* hexagonal LaI (space group P63/mmc): DFT-r2SCAN Allen-Dynes logarithmic average frequency ωln calculated with the r2SCAN functional 9.6 meV, r2SCAN product λ⟨ω²⟩ of EPC constant and mean square phonon frequency 24 meV²
* CsRbBr6 (space group I422): r2SCAN with independent particles and HSE06's gap, at 589 nm optical birefringence at λ = 589 nm (provided ħω is below the direct bandgap) 1.079, n at 589 nm (for ħω < direct Eg) 2.37
* beta-SbO2 (space group C2/c): DFT-r2SCAN crystallographic density Dx 6.61 g cm⁻³, energy relative to competing phases -85 meV per atom, crystal binding energy relative to isolated atoms 4.24 eV atom⁻¹; vs lab value: SbO2 (orthorhombic, Pna21): density = 6.64 g/cm³ (298 K); SbO2 (phase not stated): cohesive energy = 4.1853 eV per atom (0 K)
* rhombohedral SrHgO2 (space group R-3m): DFT-HSE06 ΔHf -1.7 eV atom⁻¹
* CaLa2O3Te (space group C2/m): DD-r2SCANH with spin-orbit coupling computed band gap Eg 3.5 eV
* tetragonal BaLaSb (space group I4/mmm): r2SCAN+rVV10 (remark: the magnetic order is undecided) net magnetic moment μ 0.3 μ_B/atom
* HfTe (space group P4/nmm): DFT-PBEsol bulk resistivity at room temperature 70 μΩ-cm
* cubic ordered LiIn0.5Al0.5 (space group F-43m): DFT-r2SCAN computed band gap Eg 0.0 eV